Simulation summary

With PBEsol, we obtain for Pb_Ga in tetragonal Ga2Pt9Ta in P4/mmm, No. 123 (1 of 8 replaced) a substitution energy E_sub of 1.67 eV.
Calculations on Pb_Rh in rhombohedral KRhTe2 in R-3m, No. 166 (1 of 7 replaced) with r²SCAN+rVV10 yield a substitution energy E_sub of 0.91 eV.
Calculations on Pb_W in 2H-S2W in P63/mmc, No. 194 (1 of 8 replaced) with r²SCAN+D3(BJ) yield a substitution energy E_sub of 6.93 eV.
Calculations on In substituting for Pd (site 4 of 4) in Y2ZrPd9 in P4/mmm (1 in 18) with SevenNet-0 (machine-learned potential) yield a substitution energy E_sub of 0.68 eV.